Calculated properties

Within DFT (r2SCAN), V3Zn3N [Fd-3m] is found to have a calculated band gap of 0.00 eV. The (001) surface of orthorhombic SrPbO3 [Pnma] was studied in r2SCAN+rVV10, where its surface energy equals 1.20 J/m2. Within DFT (r2SCAN), BaCrN2 [P4/nmm] is found to have a density of 6.01 g/cm³, an energy above competing phases of 211 meV/atom, a cohesive energy of 4.56 eV/atom and a states at Fermi level of 0.41 per eV per atom. K3IrO4 [P2/c] was studied in DFT (r2SCAN), where its largest atomic moment equals 0.77 μB, its magnetisation equals 0.00 T and its lead of parallel spins over the best other order equals -4 meV per magnetic atom.